Calculated properties

InSi2TaO8 [I-4m2], Pb substituting for In, 1 in 4
functional: DFT-PBE
substitutional energy: 3.0 eV

Mn2ZnS3 [Immm], (001) surface, 16.0 Å film
functional: DFT-PBEsol
remark: not the ground state
mean distance to the closest neighbouring atom: 2.417 Å
separation of the film's two opposite outermost atomic planes: 14.45 Å
shortest nearest-neighbor distance: 2.340 Å

hexagonal W3Mo2N5 [#187], neutral O interstitial defect (O_i), supercell size: 40 atoms
functional: PBE+U
D(E) averaged from about 0.4 eV below to about 0.4 eV above E_F: 0.439 states/eV per atom

(100) orthorhombic ZnSiN2 surface [#33], film thickness 10.5 Å
functional: DFT-PBEsol
E_surf: 2.1 J/m2

(11-20) trigonal InGaAlAs3 surface [#156], film thickness 6.2 Å
functional: HSE06@PBE
ionization energy: 5.5 eV

CuZn [R-3m], (11-20) surface, 3.9 Å film
functional: DFT (LDA)
D(E) averaged from about 0.2 eV below to about 0.2 eV above E_F: 0.445 states/eV per atom

(11-20) rhombohedral Al2CTe surface [#160], film thickness 16.3 Å
functional: DFT-PBEsol
mean distance to the closest neighbouring atom: 2.104 Å
separation of the film's two opposite outermost atomic planes: 17.17 Å
shortest nearest-neighbor distance: 1.871 Å

(010) monoclinic Ge5STe4 surface [#8], film thickness 6.2 Å
functional: DFT-PBE
mean distance to the closest neighbouring atom: 2.613 Å
separation of the film's two opposite outermost atomic planes: 4.188 Å
shortest nearest-neighbor distance: 2.238 Å

Al2InGaO6 [R3], neutral O vacancy (3-fold site), 40-atom cell, from the pure elements
functional: LAK
remark: doubtful: it includes the strain energy of another functional's geometry
defect formation energy: 6.2 eV

SnGeSTe [R3m], (11-20) surface, 8.2 Å film
functional: DFT-HSE06
calculated minimum direct band gap: 1.212 eV

tetragonal GeSi9 [#82], B incorporated on the Si sublattice (B_Si) (site 1 of 3), 1 of 27 replaced
functional: SCAN
calculated widest DOS gap near the Fermi level E_F: 0.712 eV
calculated gap between the highest occupied and lowest unoccupied levels: 0.000 eV

(010) orthorhombic SrCl2 surface [#58], film thickness 16.6 Å
functional: DFT-PBEsol
calculated minimum direct band gap: 5.046 eV
measured: bulk SrCl2 (Fm-3m): band gap 7.5 eV

(010) C54 TiSi2 surface [#70], film thickness 10.2 Å
functional: revPBE
remark: doubtful: it includes the strain energy of another functional's geometry
E_surf: 1.8 J/m2

orthorhombic In2Ga4PAs5 [#25], Zn incorporated on the Ga sublattice (Zn_Ga) (next to 3 As and 1 P), 1 of 8 replaced
functional: DFT-PBEsol
calculated widest DOS gap near the Fermi level E_F: 0.222 eV
calculated gap between the highest occupied and lowest unoccupied levels: 0.000 eV

rhombohedral InAlPSb [#160]
functional: DFT-PBE
unit-cell parameter a: 4.265 Å
cell length c: 21.35 Å
calculated density: 4.363 g/cm3
mean distance to the closest neighbouring atom: 2.586 Å
shortest nearest-neighbor distance: 2.541 Å

tetragonal Na2CaOF2 [#123], Li incorporated on the Na sublattice (Li_Na), 1 of 8 replaced
functional: PET-OMAD-S (machine-learned potential)
substitutional energy: -0.4 eV

(110) cubic MoCoSi surface [#216], film thickness 3.9 Å
functional: DFT-PBE
total magnetic moment per atom: 0.1 Bohr magnetons per atom

SrNi2As2 [I4/mmm], under +3% of biaxial strain in the (001) plane (on the ordered crystal's own axes)
functional: DFT-PBE
D(E) averaged from about 0.4 eV below to about 0.4 eV above E_F: 0.599 states/eV per atom

double perovskite Cs2NaYF6, S incorporated on the F sublattice (S_F), x_S = 8.33%
functional: DFT-PBE
total spin moment m_s of the cell: 0.999 μB
maximum site-projected spin moment: 0.512 μB

orthorhombic Y3ScIn2N6 [#47], neutral In vacancy (V_In), supercell size: 24 atoms
functional: DFT-r2SCAN
remark: doubtful: the moment doesn't fit the electron count, so bands are partly filled on this k-mesh
calculated widest DOS gap near the Fermi level E_F: 1.215 eV
calculated gap between the highest occupied and lowest unoccupied levels: 0.000 eV

(100) orthorhombic Zn2CdS3 surface [#36], film thickness 5.9 Å
functional: HSE06@PBE
ionization energy: 7.2 eV

(010) orthorhombic TiTaSi4 surface [#38], film thickness 7.1 Å
functional: MACE-MPA-0 (machine-learned potential)
E_surf: 2.1 J/m2

monoclinic PbSbS2Br [#12], Cl incorporated on the S sublattice (Cl_S) (4-fold site), 1 of 12 replaced
functional: r2SCAN+rVV10
calculated widest DOS gap near the Fermi level E_F: 1.169 eV
calculated gap between the highest occupied and lowest unoccupied levels: 0.000 eV

monoclinic GeSi2 [#8], neutral Si vacancy (V_Si) (site 8 of 8), 36-atom supercell, Ge-rich conditions
functional: DFT (LDA)
remark: doubtful: it includes the strain energy of another functional's geometry
defect formation energy: 2.9 eV

trigonal InGa4AlN6 [#156], C incorporated on the N sublattice (C_N) (site 5 of 6), 1 of 24 replaced
functional: DFT-PBE
unit-cell parameter a: 3.259 Å
cell length c: 16.09 Å
avg. dopant–NN distance (4 neighbors): 1.981 Å
volume change per atom: 0.483 %

(110) orthorhombic InGa2As3 surface [#36], film thickness 12.0 Å
functional: DFT-PBEsol
ionization energy: 5.0 eV

Pb3S2Se [P-3m1], (10-10) surface, 14.6 Å film
functional: TPSS
ionization energy: 4.7 eV

rhombohedral Zn2SnGeO6 [#146], neutral Zn vacancy (V_Zn) (site 2 of 2), supercell size: 40 atoms
functional: DFT-PBEsol
total spin moment m_s of the cell: 1.997 μB
maximum site-projected spin moment: 0.180 μB

orthorhombic Ge2SSe [#26], nanosheet, 3-layer
functional: DFT-PBEsol
remark: doubtful
E_vac − E_CBM: 3.5 eV

(001) tetragonal PbF2 surface [#92], film thickness 12.1 Å
functional: DFT-r2SCAN
E_surf: 0.4 J/m2

rhombohedral AuInSn [#166]
functional: DFT-PBE
D(E) averaged from about 0.2 eV below to about 0.2 eV above E_F: 0.363 states/eV per atom

rhombohedral Zr2CN [#166], Hf incorporated on the Zr sublattice (Hf_Zr), x_Hf = 12.5%
functional: DFT-PBE
unit-cell parameter a: 3.287 Å
cell length c: 16.11 Å
avg. dopant–NN distance (6 neighbors): 2.308 Å
volume change per atom: -0.491 %